Formula & Space group & System & Theory & Result \\
\hline
KAgC$_{2}$N$_{2}$ & R$\bar{3}$m, no. 166 & -3% strain along [1$\bar{1}$00], no Poisson relaxation & DFT (PBEsol) & average nearest-neighbor distance ⟨d$_{NN}$⟩ 1.581 Å; minimum first-shell distance around Ag 2.004 Å; longest Ag bond length in the first coordination shell 2.004 Å \\
delafossite CuInO$_{2}$ & R$\bar{3}$m, no. 166 & sheared by +1.5% between the [1$\bar{1}$00] and [11$\bar{2}$0] axes & hybrid DFT (HSE06) & average nearest-neighbor distance ⟨d$_{NN}$⟩ 1.922 Å; minimum first-shell distance around Cu 1.838 Å; longest Cu bond length in the first coordination shell 1.838 Å \\
ZrMnO$_{4}$ & P2$_{1}$/c, no. 14 & using the TiMnO$_{4}$ cell parameters & DFT (r2SCAN) & average nearest-neighbor distance ⟨d$_{NN}$⟩ 1.867 Å; mean Zr-site bond distance (CN = 6) 2.029 Å \\
Ta$_{6}$AlGaP & P$\bar{6}$, no. 174 & using the Zr$_{6}$AlGaP cell parameters & DFT (r2SCAN) & average nearest-neighbor distance ⟨d$_{NN}$⟩ 2.702 Å; average first-shell bond length around the Ta site 3.067 Å \\
ZrCo$_{6}$Si$_{6}$ & P6/mmm, no. 191 & sheared by +2.25% between the [1$\bar{1}$00] and [0001] axes & DFT (r2SCAN) & average nearest-neighbor distance ⟨d$_{NN}$⟩ 2.334 Å; minimum first-shell distance around Zr 2.572 Å; longest Zr bond length in the first coordination shell 3.103 Å \\
Rh2Pt4In7Sn & Pm & +1.6% uniaxial strain along [100], other dimensions held & DFT (r2SCAN) & average nearest-neighbor distance ⟨d$_{NN}$⟩ 2.709 Å; minimum first-shell distance around Rh 2.736 Å; longest Rh bond length in the first coordination shell 2.784 Å \\
B6NP5 & Pmm2 & +3% biaxial strain in the (001) plane, other dimensions held & hybrid DFT (HSE06) & average nearest-neighbor distance ⟨d$_{NN}$⟩ 1.862 Å; minimum first-shell distance around B 1.618 Å; longest B bond length in the first coordination shell 2.005 Å \\
cubic Laves phase ZrFe$_{2}$ & - & (001) biaxial strain, ε$_{∥}$ = -1.5%, ε$_{⊥}$ = 0 & DFT (PBEsol) & average nearest-neighbor distance ⟨d$_{NN}$⟩ 2.549 Å; minimum first-shell distance around Fe 2.409 Å; longest Fe bond length in the first coordination shell 2.428 Å \\
CaRuCoO$_{6}$ & P$\bar{3}$1m, no. 162 & using the SrRuCoO$_{6}$ cell parameters & DFT (PBEsol) & average nearest-neighbor distance ⟨d$_{NN}$⟩ 1.942 Å; mean Ca-site bond distance (CN = 6) 2.487 Å \\
AuScO$_{2}$ & R$\bar{3}$m, no. 166 & using the AgScO$_{2}$ cell parameters & hybrid DFT (HSE06) & average nearest-neighbor distance ⟨d$_{NN}$⟩ 2.080 Å; mean Au-site bond distance (CN = 2) 2.067 Å \\
Ge$_{5}$Si$_{4}$C & Imm2, no. 44 & (001) biaxial strain, ε$_{∥}$ = +1%, ε$_{⊥}$ = 0 & DFT (r2SCAN) & average nearest-neighbor distance ⟨d$_{NN}$⟩ 2.305 Å; minimum first-shell distance around Ge 2.367 Å; longest Ge bond length in the first coordination shell 2.414 Å \\
TaMo$_{3}$S$_{7}$Te & P3m1, no. 156 & sheared by +4.5% between the [11$\bar{2}$0] and [1$\bar{1}$00] axes & r2SCAN+D3(BJ) & average nearest-neighbor distance ⟨d$_{NN}$⟩ 2.428 Å; minimum first-shell distance around Mo 2.376 Å; longest Mo bond length in the first coordination shell 2.441 Å \\
Sc4FeAl3 & P4/mmm & +2.4% biaxial strain in the (001) plane, other dimensions held & DFT (r2SCAN) & average nearest-neighbor distance ⟨d$_{NN}$⟩ 2.892 Å; minimum first-shell distance around Al 2.957 Å; longest Al bond length in the first coordination shell 3.676 Å \\
SnCd$_{4}$Se$_{4}$Te & R3m, no. 160 & (0001) biaxial strain, ε$_{∥}$ = +2.4%, ε$_{⊥}$ = 0 & DFT (r2SCAN) & average nearest-neighbor distance ⟨d$_{NN}$⟩ 2.926 Å; minimum first-shell distance around Se 2.866 Å; longest Se bond length in the first coordination shell 3.021 Å \\
CClN & Pmmn, no. 59 & using the CBrN cell parameters & HSE06+D3 & average nearest-neighbor distance ⟨d$_{NN}$⟩ 1.307 Å; average first-shell bond length around the Cl site 1.607 Å \\
InSc3N4 & R3m & +3.6% biaxial strain in the (0001) plane, other dimensions held & DFT (r2SCAN) & average nearest-neighbor distance ⟨d$_{NN}$⟩ 2.143 Å; minimum first-shell distance around N 2.117 Å; longest N bond length in the first coordination shell 2.217 Å \\
Ta$_{3}$Hf$_{2}$W$_{3}$ & Immm, no. 71 & using the Ta$_{3}$Nb$_{2}$W$_{3}$ cell parameters & DFT (r2SCAN) & average nearest-neighbor distance ⟨d$_{NN}$⟩ 2.737 Å; mean Hf-site bond distance (CN = 14) 3.045 Å \\
LaMoN$_{3}$ & P2$_{1}$/m, no. 11 & (001) biaxial strain, ε$_{∥}$ = +2%, ε$_{⊥}$ = 0 & hybrid DFT (HSE06) & average nearest-neighbor distance ⟨d$_{NN}$⟩ 1.980 Å; minimum first-shell distance around La 2.471 Å; longest La bond length in the first coordination shell 2.616 Å \\
Fe$_{7}$Ni & Cmmm, no. 65 & (001) biaxial strain, ε$_{∥}$ = +3.6%, ε$_{⊥}$ = 0 & DFT (PBEsol) & average nearest-neighbor distance ⟨d$_{NN}$⟩ 2.440 Å; minimum first-shell distance around Ni 2.440 Å; longest Ni bond length in the first coordination shell 2.500 Å \\
Mg$_{2}$ZnCoF$_{8}$ & P$\bar{1}$, no. 2 & sheared by +3.38% between the [100] and [001] axes & DFT (r2SCAN) & average nearest-neighbor distance ⟨d$_{NN}$⟩ 1.982 Å; minimum first-shell distance around Co 1.976 Å; longest Co bond length in the first coordination shell 2.068 Å \\
Mo$_{8}$Cr & I4/mmm, no. 139 & (001) biaxial strain, ε$_{∥}$ = +2%, ε$_{⊥}$ = 0 & DFT (r2SCAN) & average nearest-neighbor distance ⟨d$_{NN}$⟩ 2.714 Å; minimum first-shell distance around Mo 2.705 Å; longest Mo bond length in the first coordination shell 3.211 Å \\
Ti3Nb2Ru3 & Cmmm & +3% shear strain between [010] and [100] & DFT (r2SCAN) & average nearest-neighbor distance ⟨d$_{NN}$⟩ 2.649 Å; minimum first-shell distance around Ru 2.646 Å; longest Ru bond length in the first coordination shell 2.746 Å \\
VW$_{8}$ & I4/mmm, no. 139 & sheared by +1.8% between the [100] and [001] axes & DFT (r2SCAN) & average nearest-neighbor distance ⟨d$_{NN}$⟩ 2.702 Å; minimum first-shell distance around V 2.698 Å; longest V bond length in the first coordination shell 2.732 Å \\
Bi$_{2}$SbTe$_{3}$ & P$\bar{3}$m1, no. 164 & -4.5% strain along [0001], no Poisson relaxation & r2SCAN+D3(BJ) & average nearest-neighbor distance ⟨d$_{NN}$⟩ 3.058 Å; minimum first-shell distance around Te 3.045 Å; longest Te bond length in the first coordination shell 3.226 Å \\